At the vdW-DF2 level, HNMe2 adsorbed on bare tetragonal W2N(001), of the β-Mo2N type (not dissociated, surface concentration 0.68E14 cm-2) (remark: the surface is metastable, as it has a lower form) shows a shortest bond from adsorbate N to surface W of 2.37 Å.